First-principles data

Task: estimate the vdW-DF3-opt1 result for the (010) surface of La5PAs4 (Immm) (12.2 Å film) (remark: doubtful: it includes the strain energy of another functional's geometry).
Answer: surface formation energy 0.76 J m-2

Q: What does BLYP give for a P-on-Sn substitution (P$_{\mathrm{Sn}}$) (next to 2 Ge and 2 Sn) in ordered Sn$_{0.5}$Ge$_{0.25}$Si$_{0.25}$ (I2$_{1}$2$_{1}$2$_{1}$, #24) (on 1 of 16 sublattice sites) (remark: doubtful: it includes the strain energy of another functional's geometry)?
A: The substitution energy E$_{sub}$ is 0.31 eV.

Q: What does optB88-vdW give for Bi substituting for Sb in A15 V3Sb (Pm-3n) (1 in 8) (remark: doubtful: it includes the strain energy of another functional's geometry)?
A: The substitution energy E$_{sub}$ is 1.39 eV.

Task: estimate the r2SCAN result for ordered Hg$_{0.5}$Zn$_{0.5}$Se (I-42d, #122).
Answer: a-axis lattice constant 5.944 Å and length of lattice vector c 11.70 Å

Q: What does r2SCAN+SOC give for a Cr-on-Zr substitution (Cr$_{\mathrm{Zr}}$) (8-fold site) in Mn5Si3-type Zr$_{5}$Si$_{3}$ (P6$_{3}$/mcm, #193) (doped with 10% chromium)?
A: The DOS within ~0.4 eV of E$_{F}$ is 0.499 states/eV per atom.

Q: What does HSE03+SOC give for NbWMo$_{3}$(110) (I4mm, #107) (film 8.9 angstroms in thickness) (remark: doubtful: it includes the strain energy of another functional's geometry)?
A: The surface formation energy is 3.18 J m-2.

Task: estimate the r2SCAN result for Ga$_{2}$AlAs$_{2}$Sb (Imm2, #44).
Answer: isotropic shear modulus μ (Hill approximation) 41.33 GPa, polycrystalline Young's modulus (Hill) 102.5 GPa, Poisson's ratio (Hill) 0.239, polycrystalline P-wave velocity 4.967 km s⁻¹, shear sound speed (polycrystalline) 2.908 km s⁻¹ and Debye temperature Θ$_{D}$ from the average sound velocity 329.2 K

Task: estimate the HSE06 result for Ca$_{4}$PbO$_{5}$ (I4, #79).
Answer: calculated bandgap energy 3.47 eV

Q: What does HSE06 give for a (010) film of LaIrAl (about 8 Å thick (on the ordered crystal's own axes))?
A: The calculated bandgap energy is 0.00 eV.

Q: What does HISS give for WSn$_{3}$S$_{4}$Se$_{4}$ (R3m, #160)?
A: The DOS within ~0.4 eV of E$_{F}$ is 0.322 states/eV per atom.

Task: estimate the LDA result for IrGe(100) (Pnma, #62) (film 11.1 angstroms in thickness) (remark: doubtful: it includes the strain energy of another functional's geometry).
Answer: surface formation energy 2.45 J m-2

Q: What does PBEsol give for ordered In$_{0.4}$Al$_{0.2}$Ga$_{0.4}$As$_{0.8}$Sb$_{0.2}$ (Cm, #8)?
A: The ΔE$_{f}$ is -0.23 eV atom⁻¹.